Simulation summary

| Crystal | Symmetry | Functional | Remark | Mixing enthalpy with respect to Imma WSnTe4 and Imma WSnSe4 [meV per atom] |
|---|---|---|---|---|
| SeSnTe3W | C2/m, monoclinic | optB88-vdW | doubtful: the cell and its end members may not have kept one structure | 1.388 |
| Se2SnTe2W | P-1, triclinic | optB88-vdW | doubtful: the cell and its end members may not have kept one structure | -9.763 |
| Se3SnTeW | C2/m, monoclinic | optB88-vdW | doubtful: the cell and its end members may not have kept one structure | -8.354 |